## V_O with added S near the a-HfO2/a-In2O3 interface, a-In2O3 side of interface 1, d = 6.5 Å
HSE06 hybrid DFT results
remark: one site in one model; the glass itself may hold the carrier; includes a wider rearrangement of the stack; this method missed its lab check
(+3/+2) charge transition level above the VBM of amorphous In2O3: 0.74 eV